| Compound | Space group | Method | Result |
|---|---|---|---|
| Hf2Ni2Rh4C | I4/mmm | DFT-r2SCAN | C11 381 GPa; C12 137 GPa; C13 181 GPa; C33 334 GPa; C44 112 GPa; C66 76.6 GPa |
| FeCoSi2 | Cm | DFT-r2SCAN | Fe 3d partial density of states at the Fermi level per eV per Fe atom 0.84; Co 3d partial density of states at the Fermi level per eV per Co atom 0.48; Si 3p partial density of states at the Fermi level per eV per Si atom 0.074 |
| NiFe2(PO4)2 | P21/c | r²SCAN+U | C11 186 GPa; C12 60.9 GPa; C13 76.2 GPa; C22 198 GPa; C23 72.0 GPa; C33 143 GPa |
| Ca2MgBi2 | P21/c | r²SCAN+rVV10 | atomic volume 31.2 A^3/atom |